DFT results

| Crystal | Space group | Case | lab value | Functional | Remark | Result |
|---|---|---|---|---|---|---|
| cinnabar (mercury(II) sulfide) | P3121 | point defect H_i | - | the study of a defect (r2SCAN+rVV10, against HSE06's band edges) | - | defect formation energy for a midgap Fermi level, minimized over the allowed atomic chemical potentials 1.03 eV; ΔE_form(H_i, q = +1) at the VBM -0.07 eV |
| monoclinic Al1 C2 Hf3 | C2/m | - | Al1 C2 Hf3 (P63/mmc): density 10.65 g/cm³ (theoretical density from lattice parameters) | r²SCAN | - | ρ_calc 11.01 g/cm^3; formation energy ΔE_cp relative to the most competing phases 21 meV atom⁻¹; cohesion energy 7.20 eV/atom; D(E_F) 0.24 per eV per atom |
| hexagonal Ga2 N4 Zn3 | P63mc | - | - | r²SCAN | - | ρ_calc 6.26 g/cm^3; cohesion energy 3.51 eV/atom |
| orthorhombic Ga4 Lu1 Ni1 | Cmcm | - | - | r²SCAN | - | average volume per atom 16.3 Å³ per atom |
| tetragonal Cu1 O4 Tc1 | I41/a | - | - | r²SCAN | - | net magnetic moment μ 0.00 μB/atom |
| tetragonal In4 Zr5 | P4/mmm | - | - | r²SCAN | - | enthalpy of formation -0.39 eV/atom |
| orthorhombic Ac1 Pb1 Pd2(001) surface | Pmma | - | - | r²SCAN | - | work function φ 3.52 eV |
| MnRhAl2 | I4/mmm | - | - | r²SCAN | - | largest local moment 3.37 μB; spontaneous magnetization 0.00 T; spin polarization ratio at the Fermi energy (absolute value) 0.00 %; E(lowest non-FM order) − E(FM) -121 meV per magnetic atom |
| triclinic BaCHF2(0001) surface | P-1 | - | - | r2SCAN+rVV10 | - | specific surface energy 0.12 J/m2 |
| orthorhombic Cs6 O4 Ta1 | C2221 | - | - | r2SCAN+rVV10 | - | average volume per atom 45.8 Å³ per atom |
| Ge3As2Te6 | R-3m | - | - | HSE | - | computed energy band gap 0.38 eV |
| rhombohedral Bi2 Sr5 Te2 | R3 | - | - | r2SCAN+rVV10 | - | average volume per atom 37.1 Å³ per atom |
| Mn3CoAs3 | Pnma | - | - | r²SCAN | - | ρ_calc 6.68 g/cm^3; formation energy ΔE_cp relative to the most competing phases 94 meV atom⁻¹; cohesion energy 3.59 eV/atom; D(E_F) 0.44 per eV per atom |
| orthorhombic Mo5 Ru1 V6(011) surface | Immm | - | - | r²SCAN | - | work function φ 3.88 eV |
| ScGaS3 | Cmc21 | - | - | r2SCAN+rVV10 | - | exfoliation energy (E_exf) 16.5 meV Å⁻² |
| antiperovskite Ca3SnO | Pm-3m | F on O's site | - | a hydrogen-like model (on r2SCAN's band mass) | a hydrogen-like estimate | deepest defect level from the nearest band edge (HSE06) 0.00 eV; F donor level below the conduction band minimum (HSE06) 0.00 eV |
| Cu3VTe2Se2 | Cmm2 | (110) surface, against: TiO2 | - | band alignment (HSE06, as a correction to r2SCAN+rVV10) | - | CBO with respect to rutile TiO2 (HSE06, lowest-energy surface) 1.59 eV; hole barrier Φ_h from rutile TiO2 at the HSE06 level -3.77 eV; HSE06 minimum band offset relative to rutile TiO2 -3.77 eV |
| Cu2MgSiTe4 | Pmn21 | - | - | r2SCAN+rVV10 | - | ρ_calc 5.22 g/cm^3; formation energy ΔE_cp relative to the most competing phases 27 meV atom⁻¹; cohesion energy 3.43 eV/atom |
| Hf4Zr8C8S5 | R3m | - | - | r²SCAN | - | lowest Drude plasma frequency in any crystal direction 0.39 eV; maximum plasma frequency over all directions 2.53 eV; plasma frequency along the a axis 2.53 eV; b-axis plasma energy ħω_p 2.53 eV; plasma frequency for light polarized along c 0.39 eV; rms Fermi velocity 2.73 10⁵ m/s |
| CrBO3 | R-3c | - | - | r2SCAN+U | - | ρ_calc 4.24 g/cm^3; formation energy ΔE_cp relative to the most competing phases -46 meV atom⁻¹ |
| hexagonal Rh1 Sc1 Te1 | P63mc | - | - | r²SCAN | - | average volume per atom 21.8 Å³ per atom |
| CsCu2Sb | C2/m | - | - | vdW-DF3-opt2 | - | interlayer sliding barrier 0.07 meV Å⁻²; interlayer sliding barrier (at the harder gap if there are two) 0.07 meV Å⁻² |
| tetragonal B1 Cu1 Hg2 S4 | I-4 | - | - | HSE | - | computed direct gap E_g^dir 1.25 eV; computed energy gap including spin-orbit interaction 1.26 eV |
| LaGdCl6 | R3 | - | - | r²SCAN | - | shear modulus 3 GPa; elastic modulus 8 GPa |